First-principles data

Calculations on Cs₃RbI₄ (No. 229) with PET-MAD-S 1.6 (machine-learned potential) yield a VRH shear modulus G of 8.02 GPa, an isotropic Young's modulus in the Voigt–Reuss–Hill (VRH) scheme of 19.73 GPa, an elastic modulus C11 of 26.28 GPa, an elastic modulus C12 of 5.12 GPa, an elastic modulus C44 of 6.66 GPa and a Voigt-Reuss-Hill Poisson ratio ν_VRH of 0.230. With PET-OMat-S (machine-learned potential), we obtain for Cs₄NiO₄ (No. 12) (remark: doubtful: it relaxed to a cell whose proportions differ from the given one's by over 8%) a VRH shear modulus G of 7.35 GPa, an isotropic Young's modulus in the Voigt–Reuss–Hill (VRH) scheme of 19.40 GPa, a Voigt-Reuss-Hill Poisson ratio ν_VRH of 0.320, a speed of sound (longitudinal, polycrystalline) of 2.445 km s⁻¹, a transverse sound velocity vt of the polycrystalline aggregate of 1.257 km s⁻¹ and a θD from the mean sound velocity of 141.5 K. Calculations on Ag2C2N2TeSe (P3m1) with MACE-MPA-0 (machine-learned potential) yield a VRH shear modulus G of 5.43 GPa, an isotropic Young's modulus in the Voigt–Reuss–Hill (VRH) scheme of 15.18 GPa, an elastic modulus C11 of 26.64 GPa, an elastic modulus C12 of 21.96 GPa, an elastic modulus C13 of 15.87 GPa and an elastic modulus C33 of 71.69 GPa. With MACE-MPA-0 (machine-learned potential), we obtain for Pd4AuCuSn4 (Pm) a VRH shear modulus G of 21.42 GPa, an isotropic Young's modulus in the Voigt–Reuss–Hill (VRH) scheme of 59.85 GPa, a Voigt-Reuss-Hill Poisson ratio ν_VRH of 0.397, a speed of sound (longitudinal, polycrystalline) of 3.559 km s⁻¹, a transverse sound velocity vt of the polycrystalline aggregate of 1.472 km s⁻¹ and a θD from the mean sound velocity of 184.2 K. With GGA-PBEsol, we obtain for L21 TiFe₂Ge a VRH shear modulus G of 137.5 GPa, an isotropic Young's modulus in the Voigt–Reuss–Hill (VRH) scheme of 345.2 GPa, an elastic modulus C11 of 416.6 GPa, an elastic modulus C12 of 144.8 GPa, an elastic modulus C44 of 138.5 GPa and a Voigt-Reuss-Hill Poisson ratio ν_VRH of 0.256. With GGA-PBEsol, we obtain for IrCuS₄ (No. 10) a VRH shear modulus G of 43.62 GPa, an isotropic Young's modulus in the Voigt–Reuss–Hill (VRH) scheme of 105.8 GPa, a Voigt-Reuss-Hill Poisson ratio ν_VRH of 0.213, a speed of sound (longitudinal, polycrystalline) of 4.379 km s⁻¹, a transverse sound velocity vt of the polycrystalline aggregate of 2.644 km s⁻¹ and a θD from the mean sound velocity of 338.2 K. With PET-MAD-S 1.6 (machine-learned potential), we obtain for Hf₃TiBi₂As₂ (No. 187) a VRH shear modulus G of 57.47 GPa, an isotropic Young's modulus in the Voigt–Reuss–Hill (VRH) scheme of 145.8 GPa, a maximum zone-centre phonon frequency ω_max of the modelled cell of 274.8 cm⁻¹, a total energy with respect to the P3m1-ordered phase of -0.504 meV/atom, a Voigt-Reuss-Hill Poisson ratio ν_VRH of 0.269 and a speed of sound (longitudinal, polycrystalline) of 4.064 km s⁻¹. Calculations on ZrFe₂B₄ (No. 71) with SevenNet-0 (machine-learned potential) yield a VRH shear modulus G of 67.20 GPa, an isotropic Young's modulus in the Voigt–Reuss–Hill (VRH) scheme of 184.1 GPa, a Voigt-Reuss-Hill Poisson ratio ν_VRH of 0.370, a speed of sound (longitudinal, polycrystalline) of 7.166 km s⁻¹, a transverse sound velocity vt of the polycrystalline aggregate of 3.259 km s⁻¹ and a θD from the mean sound velocity of 521.5 K. Calculations on TiNbNiAl5 (P2) with PET-OMat-S (machine-learned potential) yield a VRH shear modulus G of 63.07 GPa, an isotropic Young's modulus in the Voigt–Reuss–Hill (VRH) scheme of 160.9 GPa, a Voigt-Reuss-Hill Poisson ratio ν_VRH of 0.276, a speed of sound (longitudinal, polycrystalline) of 6.713 km s⁻¹, a transverse sound velocity vt of the polycrystalline aggregate of 3.734 km s⁻¹ and a θD from the mean sound velocity of 498.2 K. With PET-OMAD-S (machine-learned potential), we obtain for Li₃AgH₄Se₄ (No. 3) (remark: doubtful: it relaxed to a cell whose proportions differ from the given one's by over 8%) a VRH shear modulus G of 6.02 GPa, an isotropic Young's modulus in the Voigt–Reuss–Hill (VRH) scheme of 16.32 GPa, a Voigt-Reuss-Hill Poisson ratio ν_VRH of 0.356, a speed of sound (longitudinal, polycrystalline) of 2.767 km s⁻¹, a transverse sound velocity vt of the polycrystalline aggregate of 1.309 km s⁻¹ and a θD from the mean sound velocity of 168.3 K. Calculations on CrTiTaC3 (Imm2) with SevenNet-0 (machine-learned potential) yield a VRH shear modulus G of 121.1 GPa, an isotropic Young's modulus in the Voigt–Reuss–Hill (VRH) scheme of 315.8 GPa, a Voigt-Reuss-Hill Poisson ratio ν_VRH of 0.304, a speed of sound (longitudinal, polycrystalline) of 7.058 km s⁻¹, a transverse sound velocity vt of the polycrystalline aggregate of 3.745 km s⁻¹ and a θD from the mean sound velocity of 575.3 K. Calculations on TiCuAg (No. 191) with EAM (force field) yield a VRH shear modulus G of 19.96 GPa, an isotropic Young's modulus in the Voigt–Reuss–Hill (VRH) scheme of 56.54 GPa, an elastic modulus C11 of 163.9 GPa, an elastic modulus C12 of 95.51 GPa, an elastic modulus C13 of 69.43 GPa and an elastic modulus C33 of 221.9 GPa. Calculations on Pb₂Hf₂ZrO₈ (No. 12) with MACE-MPA-0 (machine-learned potential) yield a VRH shear modulus G of 32.66 GPa, an isotropic Young's modulus in the Voigt–Reuss–Hill (VRH) scheme of 88.03 GPa, a Voigt-Reuss-Hill Poisson ratio ν_VRH of 0.347, a speed of sound (longitudinal, polycrystalline) of 4.218 km s⁻¹, a transverse sound velocity vt of the polycrystalline aggregate of 2.039 km s⁻¹ and a θD from the mean sound velocity of 270.2 K. With PET-OMat-S (machine-learned potential), we obtain for Nb₇Cu (No. 139) a VRH shear modulus G of 23.87 GPa, an isotropic Young's modulus in the Voigt–Reuss–Hill (VRH) scheme of 68.21 GPa, an elastic modulus C11 of 202.8 GPa, an elastic modulus C12 of 151.9 GPa, an elastic modulus C13 of 130.3 GPa and an elastic modulus C33 of 206.9 GPa. With PET-MAD-S 1.6 (machine-learned potential), we obtain for In₆P₃BiSb₂ (No. 156) a VRH shear modulus G of 22.13 GPa, an isotropic Young's modulus in the Voigt–Reuss–Hill (VRH) scheme of 57.76 GPa, an elastic modulus C11 of 80.50 GPa, an elastic modulus C12 of 33.32 GPa, an elastic modulus C13 of 30.98 GPa and an elastic modulus C33 of 93.50 GPa. With PET-MAD-S 1.6 (machine-learned potential), we obtain for Cd₃MgSe₄ (No. 160) a VRH shear modulus G of 16.27 GPa, an isotropic Young's modulus in the Voigt–Reuss–Hill (VRH) scheme of 43.90 GPa, an elastic modulus C11 of 74.78 GPa, an elastic modulus C12 of 37.99 GPa, an elastic modulus C13 of 32.55 GPa and an elastic modulus C33 of 80.36 GPa. With EAM (force field), we obtain for fcc tungsten (remark: doubtful: the cell is unstable against strain in DFT) a VRH shear modulus G of 69.49 GPa, an isotropic Young's modulus in the Voigt–Reuss–Hill (VRH) scheme of 183.1 GPa, an elastic modulus C11 of 219.8 GPa, an elastic modulus C12 of 140.5 GPa, an elastic modulus C44 of 101.2 GPa and a Voigt-Reuss-Hill Poisson ratio ν_VRH of 0.317. Experiment gives W (Im-3m) a Young's modulus of 390 GPa (fibre, tensile) and a Poisson's ratio of 0.28 (wire). Experiment gives W (bcc, Im-3m) a shear modulus of 160.6 GPa. With BEEF-vdW, we obtain for Ca₆SiGeO₂ (No. 123) a VRH shear modulus G of 48.99 GPa, an isotropic Young's modulus in the Voigt–Reuss–Hill (VRH) scheme of 113.9 GPa, an elastic modulus C11 of 121.4 GPa, an elastic modulus C12 of 23.66 GPa, an elastic modulus C13 of 23.62 GPa and an elastic modulus C33 of 121.1 GPa. Calculations on Zr2TaVGe2 (Immm) with MACE-MPA-0 (machine-learned potential) yield a VRH shear modulus G of 69.24 GPa, an isotropic Young's modulus in the Voigt–Reuss–Hill (VRH) scheme of 178.6 GPa, a Voigt-Reuss-Hill Poisson ratio ν_VRH of 0.290, a speed of sound (longitudinal, polycrystalline) of 5.198 km s⁻¹, a transverse sound velocity vt of the polycrystalline aggregate of 2.828 km s⁻¹ and a θD from the mean sound velocity of 359.1 K. With PET-OMat-S (machine-learned potential), we obtain for lutetium dicarbide (No. 12) a VRH shear modulus G of 70.90 GPa, an isotropic Young's modulus in the Voigt–Reuss–Hill (VRH) scheme of 175.5 GPa, a Voigt-Reuss-Hill Poisson ratio ν_VRH of 0.238, a speed of sound (longitudinal, polycrystalline) of 4.803 km s⁻¹, a transverse sound velocity vt of the polycrystalline aggregate of 2.817 km s⁻¹ and a θD from the mean sound velocity of 402.5 K. With MACE-MPA-0 (machine-learned potential), we obtain for HfSiGe₂O₈ (No. 2) (P1̄ site ordering, fraction of unlike pairs = 50%) a VRH shear modulus G of 126.2 GPa, an isotropic Young's modulus in the Voigt–Reuss–Hill (VRH) scheme of 317.2 GPa, a maximum zone-centre phonon frequency ω_max of the modelled cell of 843.8 cm⁻¹, a configurational energy relative to the ordered C2/m structure containing 67% unlike pairs of 9.267 meV/atom, a Voigt-Reuss-Hill Poisson ratio ν_VRH of 0.256 and a speed of sound (longitudinal, polycrystalline) of 7.591 km s⁻¹. Calculations on CdZnSeTe (No. 25) with Stillinger-Weber (force field) yield a VRH shear modulus G of 25.78 GPa, an isotropic Young's modulus in the Voigt–Reuss–Hill (VRH) scheme of 66.98 GPa, a Voigt-Reuss-Hill Poisson ratio ν_VRH of 0.299, a speed of sound (longitudinal, polycrystalline) of 3.972 km s⁻¹, a transverse sound velocity vt of the polycrystalline aggregate of 2.127 km s⁻¹ and a θD from the mean sound velocity of 232.9 K. With PET-MAD-S 1.6 (machine-learned potential), we obtain for Pb₂SnZnTe₄ (No. 123) a VRH shear modulus G of 20.94 GPa, an isotropic Young's modulus in the Voigt–Reuss–Hill (VRH) scheme of 53.52 GPa, an elastic modulus C11 of 66.39 GPa, an elastic modulus C12 of 38.57 GPa, an elastic modulus C13 of 12.86 GPa and an elastic modulus C33 of 100.5 GPa. With MACE-MPA-0 (machine-learned potential), we obtain for CaMgPb₂P₄ (No. 40) a VRH shear modulus G of 4.37 GPa, an isotropic Young's modulus in the Voigt–Reuss–Hill (VRH) scheme of 12.60 GPa, a maximum zone-centre phonon frequency ω_max of the modelled cell of 353.4 cm⁻¹, a total energy with respect to the I4̄-ordered phase of 25.60 meV/atom, a Voigt-Reuss-Hill Poisson ratio ν_VRH of 0.441 and a speed of sound (longitudinal, polycrystalline) of 3.132 km s⁻¹.